First-principles data

Compound & Case & Method & Remark & Result \\
\hline
amorphous gallium zinc oxide with an atomic Ga:Zn ratio of 5:1 & O atom (neighbours Ga at 1.85 Å (which has 5 O), Ga at 1.87 Å (4 O), Ga at 2.02 Å (5 O); 1.45 Å from the defect) at an O vacancy (charge +2; the missing O was bonded to 3 Ga; nearest metals Ga at 1.8 Å, Ga at 2.0 Å, Ga at 2.4 Å, Ga at 3.2 Å and Ga at 3.2 Å), 1 eV broadening, energies calibrated against the measured ZnO peak & r²SCAN with a full core hole & not checked against measurements; a learned potential made the glass & σ$_{peak}$ (O K-edge absorption, 1st of 4 peaks) 1.18 Mb; oxygen K-edge photoabsorption cross section at peak 2 of 4 0.83 Mb; O K-edge NEXAFS cross section at the 3rd of 4 maxima 0.62 Mb; O K-edge XAS peak cross-section (peak 4 of 4) 0.43 Mb \\
amorphous 1:1:4 indium-gallium-zinc oxide & O atom (neighbours Zn at 2.00 Å (which has 4 O), Zn at 2.09 Å (4 O), In at 2.11 Å (5 O), In at 2.20 Å (6 O)), defect-free quenched configuration #6, spectral broadening 1 eV, measured ZnO peak used as the energy calibration standard & r²SCAN with a full core hole & not checked against measurements; a learned potential made the glass & σ$_{peak}$ (O K-edge absorption, 1st of 4 peaks) 1.00 Mb; oxygen K-edge photoabsorption cross section at peak 2 of 4 0.87 Mb; O K-edge NEXAFS cross section at the 3rd of 4 maxima 0.66 Mb; O K-edge XAS peak cross-section (peak 4 of 4) 0.46 Mb \\
amorphous indium zinc oxide with an atomic In:Zn ratio of 5:1 & O atom (neighbours In at 2.10 Å (which has 5 O), In at 2.12 Å (5 O), In at 2.33 Å (6 O), Zn at 2.46 Å (5 O)), defect-free quenched configuration #2, spectral broadening 1 eV, measured ZnO peak used as the energy calibration standard & r²SCAN with a full core hole & not checked against measurements; a learned potential made the glass & σ$_{peak}$ (O K-edge absorption, 1st of 3 peaks) 1.27 Mb; oxygen K-edge photoabsorption cross section at peak 2 of 3 0.63 Mb; O K-edge NEXAFS cross section at the 3rd of 3 maxima 0.40 Mb \\
amorphous gallium zinc oxide with an atomic Ga:Zn ratio of 1:1 & O atom (neighbours Zn at 1.87 Å (which has 4 O), Zn at 1.99 Å (4 O), Zn at 2.00 Å (4 O), Zn at 2.28 Å (5 O)), defect-free quenched configuration #4, spectral broadening 1 eV, measured ZnO peak used as the energy calibration standard & r²SCAN with a full core hole & not checked against measurements; a learned potential made the glass & σ$_{peak}$ (O K-edge absorption, 1st of 2 peaks) 1.02 Mb; oxygen K-edge photoabsorption cross section at peak 2 of 2 0.98 Mb \\
amorphous In-Ga-Zn oxide (In:Ga:Zn = 2:1:1) & O atom (neighbours Ga at 1.82 Å (which has 4 O), Zn at 2.08 Å (4 O), Zn at 2.09 Å (4 O), In at 2.26 Å (4 O); 2.1 Å from the defect) at an O vacancy (charge 0; the missing O was bonded to 1 In and 2 Ga; nearest metals In at 1.6 Å, Ga at 1.7 Å, Ga at 2.2 Å, Zn at 3.4 Å and Zn at 3.5 Å), 1 eV broadening, energy scale calibrated to ZnO's measured peak & LAK with a full core hole on r²SCAN geometries & not checked against measurements; a learned potential made the glass & σ$_{peak}$ (O K-edge absorption, 1st of 4 peaks) 1.14 Mb; oxygen K-edge photoabsorption cross section at peak 2 of 4 0.73 Mb; O K-edge NEXAFS cross section at the 3rd of 4 maxima 0.46 Mb; O K-edge XAS peak cross-section (peak 4 of 4) 0.48 Mb \\
amorphous indium zinc oxide with an atomic In:Zn ratio of 1:2 & O atom (neighbours Zn at 1.94 Å (which has 4 O), Zn at 1.97 Å (4 O), Zn at 2.00 Å (4 O), In at 2.24 Å (6 O)), defect-free quenched configuration #5, spectral broadening 1 eV, measured ZnO peak used as the energy calibration standard & LAK with a full core hole on r²SCAN geometries & not checked against measurements; a learned potential made the glass & σ$_{peak}$ (O K-edge absorption, 1st of 2 peaks) 1.02 Mb; oxygen K-edge photoabsorption cross section at peak 2 of 2 0.45 Mb \\
amorphous indium zinc oxide with an atomic In:Zn ratio of 1:5 & mean spectrum of 8 random O atoms, defect-free quenched configuration #6, spectral broadening 1 eV, measured ZnO peak used as the energy calibration standard & r²SCAN with a full core hole & not checked against measurements; a learned potential made the glass & σ$_{peak}$ (O K-edge absorption, 1st of 2 peaks) 0.86 Mb; oxygen K-edge photoabsorption cross section at peak 2 of 2 0.69 Mb \\
amorphous 3:1:1 indium-gallium-zinc oxide & O atom (neighbours Ga at 1.87 Å (which has 4 O), In at 2.09 Å (5 O), In at 2.16 Å (5 O)), defect-free quenched configuration #6, spectral broadening 1 eV, measured ZnO peak used as the energy calibration standard & r²SCAN with a full core hole & not checked against measurements; a learned potential made the glass & σ$_{peak}$ (O K-edge absorption, 1st of 4 peaks) 1.05 Mb; oxygen K-edge photoabsorption cross section at peak 2 of 4 0.93 Mb; O K-edge NEXAFS cross section at the 3rd of 4 maxima 0.48 Mb; O K-edge XAS peak cross-section (peak 4 of 4) 0.44 Mb \\
amorphous 1:4:1 indium-gallium-zinc oxide & O atom (of a hydroxyl; neighbours Zn at 1.91 Å (which has 4 O), In at 2.18 Å (6 O); H at 0.973 Å; 0.97 Å from the defect) at interstitial H (charge +1; as a hydroxyl; nearest metals Zn at 2.4 Å, Ga at 2.6 Å, In at 2.7 Å, Ga at 2.9 Å and Ga at 3.3 Å), 1 eV broadening, energies calibrated against the measured ZnO peak & LAK with a full core hole on r²SCAN geometries & not checked against measurements; a learned potential made the glass & σ$_{peak}$ (O K-edge absorption, 1st of 2 peaks) 1.35 Mb; oxygen K-edge photoabsorption cross section at peak 2 of 2 1.00 Mb \\
amorphous form of In$_{2}$O$_{3}$ & O atom (neighbours In at 2.07 Å (which has 6 O), In at 2.16 Å (6 O), In at 2.19 Å (6 O), In at 2.28 Å (7 O)), defect-free quenched configuration #6, spectral broadening 1 eV, measured ZnO peak used as the energy calibration standard & r²SCAN with a full core hole & not checked against measurements; a learned potential made the glass & σ$_{peak}$ (O K-edge absorption, 1st of 2 peaks) 1.41 Mb; oxygen K-edge photoabsorption cross section at peak 2 of 2 0.93 Mb \\
amorphous 3:1:2 indium-gallium-zinc oxide & O atom (neighbours Zn at 1.95 Å (which has 4 O), In at 2.10 Å (5 O), In at 2.17 Å (5 O), Zn at 2.21 Å (5 O)), defect-free quenched configuration #6, spectral broadening 1 eV, measured ZnO peak used as the energy calibration standard & r²SCAN with a full core hole & not checked against measurements; a learned potential made the glass & σ$_{peak}$ (O K-edge absorption, 1st of 3 peaks) 1.10 Mb; oxygen K-edge photoabsorption cross section at peak 2 of 3 0.54 Mb; O K-edge NEXAFS cross section at the 3rd of 3 maxima 0.47 Mb \\
amorphous InGaZnO4 of low density (5.24 g/cm³) & O atom (neighbours Ga at 1.87 Å (which has 4 O), Zn at 1.89 Å (3 O), Zn at 2.06 Å (4 O), Zn at 2.12 Å (4 O); 3.26 Å from the defect) at an O vacancy (charge +2; the missing O was bonded to 2 Ga and 2 Zn; nearest metals Zn at 1.8 Å, Zn at 2.5 Å, Ga at 2.5 Å, Ga at 2.6 Å and Zn at 3.5 Å), 1 eV broadening, energy scale calibrated to ZnO's measured peak & LAK with a full core hole on r²SCAN geometries & not checked against measurements; a learned potential made the glass; includes a lasting rearrangement of the glass & σ$_{peak}$ (O K-edge absorption, 1st of 5 peaks) 1.04 Mb; oxygen K-edge photoabsorption cross section at peak 2 of 5 0.91 Mb; O K-edge NEXAFS cross section at the 3rd of 5 maxima 0.63 Mb; O K-edge XAS peak cross-section (peak 4 of 5) 0.49 Mb; O K-edge XAS peak cross-section (peak 5 of 5) 0.45 Mb \\
amorphous 2:1:2 indium-gallium-zinc oxide & O atom (neighbours Ga at 1.85 Å (which has 4 O), Ga at 1.85 Å (4 O), In at 2.31 Å (5 O); 2.44 Å from the defect) at an O vacancy (charge 0; the missing O was bonded to 2 In and 2 Ga; nearest metals In at 1.9 Å, Ga at 2.1 Å, Ga at 2.2 Å, In at 2.4 Å and Zn at 2.9 Å), 1 eV broadening, energies calibrated against the measured ZnO peak & r²SCAN with a full core hole & not checked against measurements; a learned potential made the glass; it may ionize in a larger cell & σ$_{peak}$ (O K-edge absorption, 1st of 4 peaks) 0.85 Mb; oxygen K-edge photoabsorption cross section at peak 2 of 4 0.76 Mb; O K-edge NEXAFS cross section at the 3rd of 4 maxima 0.47 Mb; O K-edge XAS peak cross-section (peak 4 of 4) 0.44 Mb \\
amorphous 2:3:1 indium-gallium-zinc oxide & O atom (neighbours Ga at 1.86 Å (which has 4 O), In at 2.04 Å (5 O), In at 2.31 Å (5 O); 1.98 Å from the defect) at an O vacancy (charge +2; the missing O was bonded to 1 In and 2 Ga; nearest metals Ga at 2.2 Å, In at 2.2 Å, Ga at 2.8 Å, Zn at 3.0 Å and In at 3.1 Å), 1 eV broadening, energies calibrated against the measured ZnO peak & r²SCAN with a full core hole & not checked against measurements; a learned potential made the glass & σ$_{peak}$ (O K-edge absorption, 1st of 5 peaks) 1.26 Mb; oxygen K-edge photoabsorption cross section at peak 2 of 5 0.58 Mb; O K-edge NEXAFS cross section at the 3rd of 5 maxima 0.63 Mb; O K-edge XAS peak cross-section (peak 4 of 5) 0.62 Mb; O K-edge XAS peak cross-section (peak 5 of 5) 0.45 Mb \\
amorphous 1:2:1 indium-gallium-zinc oxide & O atom (neighbours Ga at 1.84 Å (which has 4 O), Zn at 1.91 Å (4 O), In at 2.15 Å (5 O)), defect-free quenched configuration #6, spectral broadening 1 eV, measured ZnO peak used as the energy calibration standard & r²SCAN with half a core hole & not checked against measurements; a learned potential made the glass & σ$_{peak}$ (O K-edge absorption, 1st of 3 peaks) 1.17 Mb; oxygen K-edge photoabsorption cross section at peak 2 of 3 0.58 Mb; O K-edge NEXAFS cross section at the 3rd of 3 maxima 0.42 Mb \\
amorphous In-Ga-Zn oxide (In:Ga:Zn = 1:3:6) & O atom (neighbours Ga at 1.96 Å (which has 4 O), Ga at 1.98 Å (4 O), Zn at 1.98 Å (4 O), Zn at 2.24 Å (4 O); 2.81 Å from the defect) at an O vacancy (charge +2; the missing O was bonded to 2 Ga and 2 Zn; nearest metals Zn at 2.1 Å, Ga at 2.5 Å, Zn at 2.5 Å, Ga at 3.3 Å and Ga at 3.3 Å), 1 eV broadening, energy scale calibrated to ZnO's measured peak & r²SCAN with half a core hole & not checked against measurements; a learned potential made the glass; includes a lasting rearrangement of the glass & σ$_{peak}$ (O K-edge absorption, 1st of 3 peaks) 1.11 Mb; oxygen K-edge photoabsorption cross section at peak 2 of 3 1.42 Mb; O K-edge NEXAFS cross section at the 3rd of 3 maxima 0.56 Mb \\